First-principles data

crystal & symmetry & case & method & result \\
\hline
Fe3CuPtNi7 & Pmmm & - & vdW-DF2 & density of states within about 0.4 eV of the Fermi level 0.858 states/eV per atom; spin polarisation near the Fermi level -63.11 %; largest spin moment on one atom 2.958 μB \\
MgNi$_{2}$Ga & Pm$\bar{3}$m, no. 221 & - & optB86b-vdW & density of states within about 0.4 eV of the Fermi level 0.540 states/eV per atom \\
VSe$_{2}$ & P$\bar{3}$m1, no. 164 & AFM, alternating (10$\bar{1}$0) planes & MS-PBEl & density of states within about 0.4 eV of the Fermi level 0.546 states/eV per atom; largest spin moment on one atom 1.153 μB \\
Hf$_{4}$CoP & P4/mcc, no. 124 & - & optB88-vdW & density of states within about 0.4 eV of the Fermi level 0.903 states/eV per atom \\
Pd$_{2}$Co$_{13}$ & P$\bar{1}$, no. 2 & - & HSE06 hybrid DFT & density of states within about 0.4 eV of the Fermi level 0.293 states/eV per atom; spin polarisation near the Fermi level -24.55 %; largest spin moment on one atom 2.192 μB \\
Re$_{3}$Pt$_{12}$Ni & P4/mmm, no. 123 & - & r²SCAN+rVV10 & density of states within about 0.4 eV of the Fermi level 0.975 states/eV per atom; spin polarisation near the Fermi level -1.65 %; largest spin moment on one atom 1.879 μB \\
Pd$_{4}$HgO$_{8}$ & R$\bar{3}$m, no. 166 & in the unit cell of Pd$_{4}$ZnO$_{8}$ & DFT-LDA & density of states within about 0.4 eV of the Fermi level 0.642 states/eV per atom \\
Ba$_{3}$Cu$_{6}$SiGe$_{2}$ & C2/m, no. 12 & - & SOGGA11 & density of states within about 0.4 eV of the Fermi level 0.426 states/eV per atom \\
NbPt$_{4}$S$_{6}$Se$_{4}$ & P3m1, no. 156 & - & DFT (PBEsol) & density of states within about 0.4 eV of the Fermi level 0.230 states/eV per atom \\
TaVTi$_{2}$Se$_{8}$ & P$\bar{1}$, no. 2 & - & HSE06 hybrid DFT & density of states within about 0.4 eV of the Fermi level 0.138 states/eV per atom; spin polarisation near the Fermi level 7.97 %; largest spin moment on one atom 1.846 μB \\
Ge$_{4}$Si$_{5}$C$_{3}$ & P3m1, no. 156 & - & r²SCAN-L & density of states within about 0.4 eV of the Fermi level 0.104 states/eV per atom \\
Cu$_{2}$CdSnSe$_{4}$ & Ama2, no. 40 & - & DFT (PBEsol) & density of states within about 0.4 eV of the Fermi level 0.341 states/eV per atom; energy relative to the I-4 order 54.47 meV/atom \\
Hf$_{4}$NiPd$_{7}$Al$_{4}$ & P$\bar{4}$3m, no. 215 & - & DFT (PBEsol) & density of states within about 0.4 eV of the Fermi level 0.564 states/eV per atom \\
Y$_{3}$As$_{2}$Bi & P$\bar{3}$m1, no. 164 & P$\bar{3}$m1 ordering, 17% unlike pairs & MS-PBEl & density of states within about 0.4 eV of the Fermi level 0.157 states/eV per atom \\
CrPt$_{5}$P & P4/mmm, no. 123 & magnetic ordering: UUD & r2SCAN meta-GGA & density of states within about 0.4 eV of the Fermi level 0.688 states/eV per atom; spin polarisation near the Fermi level 22.45 %; largest spin moment on one atom 3.421 μB; energy relative to the parallel start 90.07 meV per Cr atom \\
HfZrTi$_{2}$Nb$_{4}$Ge$_{4}$ & Amm2, no. 38 & - & HSE06 hybrid DFT & density of states within about 0.4 eV of the Fermi level 0.395 states/eV per atom \\